First-principles data

Formula & Space group & System & Method & Result \\
\hline
HfAl2Ba3O8 & #8 & - & DFT (PBEsol) & calculated band gap 2.73 eV \\
ordered Sc0.875In0.125N & #12 & ε_biax = +1% in the (010) plane & DFT (PBEsol) & calculated band gap 0.35 eV \\
rock-salt InAs & - & - & GFN1-xTB (tight binding) & single-crystal elastic constant C11 287.0 GPa; single-crystal elastic constant C12 -5.44 GPa; single-crystal elastic constant C44 -4.81 GPa \\
MoTaV2P4 & #187 & ε_biax = -1% in the (0001) plane & PET-MAD-S 1.6 (machine-learned potential) & energy relative to the unstrained structure 2.734 meV/atom; half-trace of the in-plane stress tensor (compression negative) -3.218 GPa \\
Mn2Ca2N & #123 & - & DFT (PBE) & density 3.531 g/cm³; mean nearest-neighbour distance 2.391 Å; unit-cell parameter a 5.062 Å; c lattice constant 3.745 Å; mean Ca-site bond distance (CN = 2) 2.531 Å \\
PbMgS2 & #59 & - & DFT (PBEsol) & directional harmonic mean hole mass ⟨1/m_h*⟩⁻¹ 0.386 m_0; modulus of rigidity (Hill average) 32.57 GPa; E_VRH 83.80 GPa; VRH Poisson's ratio 0.287; speed of sound (longitudinal, polycrystalline) 4.392 km/s \\
SnMo3Te8 & #25 & - & DFT (PBE) & density of states N(E) averaged over approximately E_F ± 0.4 eV 0.364 states/eV per atom \\
CoRu & #8 & -1.5% axial strain in the [001] direction & DFT (PBEsol) & d_max from Co to its first coordination shell 2.585 Å; mean transverse normal strain 0.371 % \\